Relaxed structures from a DFT study of Pt on Si's site next to Te on Si's site in Si (Fd-3m)

They can include metastable forms, forms that only their symmetry keeps from distorting, and reference structures, such as a clean host or a free molecule. Many lattices were held, and may come from another functional. Learned potentials proposed many of the starting structures, and made any amorphous part.

A supercell with the defect (1 Pt, 214 Si and 1 Te atoms, charge +2), relaxed in r2SCAN:
216
Lattice="16.3327 0 0 0 0 16.3327 0 -16.3327 0" pbc="T T T"
Si 0.676 -15.648 0.684
Si 6.116 -15.649 0.674
Si 11.558 -15.646 0.695
Si 3.401 -12.932 0.674
Si 8.842 -12.927 0.685
Si 14.285 -12.917 0.696
Si 0.68 -10.21 0.674
Si 6.125 -10.209 0.677
Si 11.567 -10.201 0.686
Si 3.408 -7.493 0.669
Si 8.849 -7.485 0.678
Si 14.293 -7.476 0.674
Si 0.68 -4.767 0.676
Si 6.131 -4.769 0.67
Si 11.572 -4.764 0.678
Si 3.404 -2.042 0.676
Si 8.849 -2.042 0.678
Si 14.287 -2.039 0.685
Si 4.762 -14.288 2.036
Si 15.65 -14.286 2.043
Si 2.042 -11.569 2.033
Si 7.485 -11.567 2.043
Si 15.646 -8.86 2.027
Si 4.766 -8.85 2.036
Si 10.208 -8.844 2.044
Si 2.045 -6.136 2.025
Si 7.49 -6.126 2.037
Si 12.93 -6.124 2.038
Si 4.775 -3.406 2.025
Si 10.211 -3.402 2.036
Si 15.651 -3.406 2.033
Si 2.046 -0.677 2.032
Si 7.502 -0.678 2.026
Si 12.928 -0.677 2.043
Si 10.205 -14.284 2.053
Si 12.926 -11.56 2.055
Si 3.406 -15.654 3.394
Si 8.853 -15.649 3.412
Si 14.289 -15.648 3.402
Si 0.677 -12.922 3.397
Si 6.127 -12.934 3.4
Si 11.57 -12.927 3.413
Si 3.409 -10.217 3.394
Si 8.85 -10.209 3.403
Si 14.294 -10.213 3.416
Si 0.693 -7.519 3.371
Si 6.132 -7.492 3.395
Si 11.575 -7.488 3.402
Si 3.418 -4.78 3.379
Si 8.858 -4.769 3.396
Si 14.294 -4.766 3.396
Si 6.161 -2.051 3.366
Si 0.686 -2.046 3.382
Si 11.567 -2.039 3.398
Si 2.051 -14.275 4.748
Si 15.648 -6.174 4.713
Si 2.055 -3.411 4.722
Si 4.825 -0.673 4.702
Si 15.661 -0.686 4.743
Si 7.491 -14.288 4.765
Si 12.935 -14.294 4.774
Si 4.77 -11.572 4.758
Si 10.21 -11.567 4.769
Si 15.653 -11.584 4.78
Si 2.045 -8.864 4.754
Si 7.491 -8.85 4.761
Si 12.932 -8.848 4.768
Si 4.772 -6.133 4.755
Si 10.215 -6.128 4.76
Si 7.502 -3.406 4.753
Si 12.921 -3.409 4.752
Si 10.223 -0.684 4.777
Si 0.725 -4.848 6.038
Si 3.505 -2.081 6.022
Si 6.133 -15.654 6.121
Si 0.661 -15.63 6.099
Si 11.587 -15.647 6.147
Si 3.403 -12.925 6.124
Si 8.853 -12.932 6.127
Si 0.681 -10.214 6.125
Si 6.133 -10.217 6.119
Si 11.576 -10.213 6.128
Si 3.418 -7.51 6.109
Si 8.858 -7.493 6.12
Si 14.295 -7.489 6.127
Si 6.149 -4.78 6.109
Si 11.567 -4.762 6.126
Si 8.851 -2.042 6.123
Si 14.275 -2.02 6.102
Si 14.291 -12.954 6.152
Si 15.543 -3.597 7.289
Si 2.271 -0.549 7.256
Si 4.779 -14.275 7.476
Si 10.211 -14.292 7.496
Si 15.651 -14.33 7.547
Si 2.041 -11.57 7.486
Si 7.495 -11.569 7.485
Si 12.934 -11.575 7.497
Si 4.773 -8.864 7.482
Si 15.651 -8.855 7.483
Si 10.216 -8.849 7.487
Si 2.054 -6.164 7.474
Si 7.502 -6.136 7.483
Si 12.924 -6.127 7.483
Si 4.805 -3.411 7.472
Si 10.204 -3.405 7.485
Si 7.495 -0.677 7.481
Si 12.953 -0.69 7.538
Te 0.851 -2.149 8.676
Si 6.13 -12.923 8.85
Si 3.402 -10.214 8.847
Si 8.854 -10.21 8.847
Si 0.684 -7.502 8.843
Si 6.156 -7.519 8.835
Si 3.489 -4.848 8.803
Si 8.851 -4.767 8.847
Si 6.145 -2.046 8.841
Si 3.428 -15.63 8.866
Si 8.843 -15.648 8.851
Si 0.673 -12.923 8.854
Si 11.552 -12.914 8.852
Si 14.289 -10.206 8.852
Si 11.569 -7.485 8.853
Si 14.276 -4.771 8.877
Si 11.551 -2.037 8.853
Si 14.253 -15.638 8.979
Si 1.98 -14.33 10.209
Si 7.484 -14.286 10.21
Si 4.747 -11.584 10.207
Si 10.201 -11.56 10.221
Si 15.643 -11.565 10.217
Si 2.044 -8.855 10.209
Si 7.5 -8.859 10.214
Si 12.929 -8.845 10.211
Si 4.814 -6.174 10.212
Si 10.224 -6.108 10.209
Si 15.658 -6.14 10.202
Si 7.494 -3.406 10.209
Si 12.957 -3.335 10.212
Si 4.784 -0.686 10.199
Si 10.198 -0.67 10.218
Pt 15.656 -0.719 10.204
Si 12.886 -14.256 10.258
Si 2.238 -3.597 10.317
Si 0.548 -15.638 11.608
Si 6.126 -15.648 11.571
Si 11.523 -15.628 11.597
Si 3.376 -12.955 11.57
Si 8.831 -12.918 11.575
Si 14.268 -12.896 11.592
Si 0.675 -10.206 11.571
Si 6.112 -10.213 11.566
Si 11.559 -10.194 11.576
Si 3.401 -7.489 11.565
Si 8.853 -7.476 11.567
Si 14.287 -7.485 11.573
Si 0.651 -4.771 11.584
Si 6.131 -4.766 11.566
Si 11.589 -4.735 11.573
Si 3.425 -2.02 11.585
Si 8.843 -2.039 11.573
Si 14.236 -1.883 11.624
Si 4.754 -14.294 12.925
Si 2.031 -11.575 12.926
Si 7.473 -11.56 12.933
Si 12.911 -11.544 12.949
Si 4.759 -8.848 12.928
Si 10.203 -8.834 12.934
Si 15.649 -8.845 12.932
Si 2.044 -6.127 12.936
Si 7.489 -6.124 12.93
Si 12.933 -6.112 12.927
Si 4.775 -3.409 12.939
Si 10.208 -3.393 12.931
Si 15.648 -3.335 12.904
Si 1.989 -0.69 12.907
Si 7.484 -0.677 12.932
Si 10.177 -14.268 12.951
Si 15.602 -14.256 12.974
Si 12.861 -0.629 13
Si 3.38 -15.647 14.273
Si 8.832 -15.646 14.302
Si 14.263 -15.628 14.337
Si 0.675 -12.914 14.308
Si 6.115 -12.927 14.29
Si 11.557 -12.918 14.303
Si 3.399 -10.213 14.284
Si 8.841 -10.201 14.292
Si 14.284 -10.194 14.301
Si 0.674 -7.485 14.291
Si 6.125 -7.488 14.285
Si 11.568 -7.476 14.292
Si 3.401 -4.762 14.293
Si 8.849 -4.764 14.288
Si 14.286 -4.735 14.271
Si 0.674 -2.037 14.31
Si 6.129 -2.039 14.293
Si 11.536 -2.039 14.324
Si 2.031 -14.292 15.649
Si 4.758 -11.567 15.649
Si 2.04 -8.849 15.644
Si 4.767 -6.128 15.645
Si 15.651 -6.108 15.636
Si 7.491 -3.402 15.648
Si 4.751 -0.684 15.637
Si 7.475 -14.284 15.655
Si 12.909 -14.268 15.683
Si 10.2 -11.559 15.66
Si 15.639 -11.56 15.659
Si 7.484 -8.844 15.652
Si 12.926 -8.834 15.657
Si 10.208 -6.119 15.652
Si 2.042 -3.405 15.656
Si 12.928 -3.393 15.652
Si 10.192 -0.668 15.668
Si 15.642 -0.67 15.662
